First-principles data

Crystal	Theory	Shortest O–Ni bond length between adsorbate and surface [Å]	Shortest Si–Ni bond length between adsorbate and surface [Å]	Adsorbate C–C bond length [Å]	Adsorbate C–O bond length [Å]	Longest C-N bond length in the adsorbate [Å]	Adsorbate N–Si bond length [Å]
SiN(CH2CH(CH3)(O))(CH3)2 adsorbed at the (111) facet of Ni	rev-vdW-DF2	1.98	2.11	1.53	1.43	1.51	2.04